Computed values

With PET-MAD-S 1.6 (machine-learned potential), we obtain for neutral v_Ga in cubic Ca₃GaN in #221 (35-atom cell, from the pure elements) a ΔE_f of 0.48 eV.

Calculations on neutral v_Si (site 4 of 6) in orthorhombic GeSi₆C in #25 (32-atom cell, from the pure elements) with SevenNet-0 (machine-learned potential) yield a ΔE_f of 0.98 eV.

With DFT-HSE06, we obtain for neutral v_Bi in orthorhombic FeBiO₄ in #65 (24-atom cell, from the pure elements) (remark: doubtful: it includes the strain energy of another functional's geometry) a ΔE_f of 10.46 eV.

With DFT-r2SCAN, we obtain for neutral v_S (site 5 of 5) in monoclinic Mo₃ReS₅Se₃ in #8 (24-atom cell, from the pure elements) (remark: doubtful: it includes the strain energy of another functional's geometry) a ΔE_f of 3.08 eV.